Calculated properties

We ran r2SCAN+rVV10 on the reaction O-H* + MoO2Cl2 → O-MoO2Cl* + HCl at a full inhibitor layer of 2,2,6,6-tetramethyl-3,5-heptanedione (enol) (bound by Hthd + OH* → C11H19O2* + H2O; 1.8 per nm²), less one molecule per cell, on amorphous Al$_{2}$O$_{3}$ surface with an OH density of 7.2 nm⁻² (1.11 nm² supercell) (remark: one patch of a glass that a learned potential made; the slab has a lower form) and found that its TS bond length of the reacting H–Cl pair is 1.56 Å, its TS bond length of the reacting Mo–O pair is 1.90 Å, its TS bond length of the reacting O–H pair is 1.20 Å and its TS bond length of the reacting Mo–Cl pair is 3.10 Å.

We ran r2SCAN+rVV10 on the reaction O-H* + MoO2Cl2 → O-MoO2Cl* + HCl at a full inhibitor layer of 2,2,6,6-tetramethyl-3,5-heptanedione (enol) (bound by Hthd + OH* → C11H19O2* + H2O; 1.4 per nm²), less one molecule per cell, on amorphous SiO$_{2}$ surface with an OH density of 4.1 nm⁻² (1.45 nm² supercell) (remark: one patch of a glass that a learned potential made; the slab has a lower form) and found that its TS bond length of the reacting H–Cl pair is 1.49 Å, its TS bond length of the reacting Mo–O pair is 2.04 Å, its TS bond length of the reacting O–H pair is 1.27 Å and its TS bond length of the reacting Mo–Cl pair is 2.78 Å.